First-principles data

With r2SCAN+rVV10, we obtain for the band of the symmetric N-H stretch of hydrogen-bonded NH2 bonded to Si (the higher in wavenumber of 2 such; 2 modes per cell) at the reacting site after the step N-MoF5* + NH3 → N-MoF4(NH2)* + HF (earlier: MoF6 binds at N-H and loses F as HF; one surface proton had also moved) on β-Si3N4(0001) with 6.0 NH2 and 6.0 NH per nm² (1.5 nm² cell) (remark: the product may have lower forms) a H···F/N H-bond length of 2.26 Å.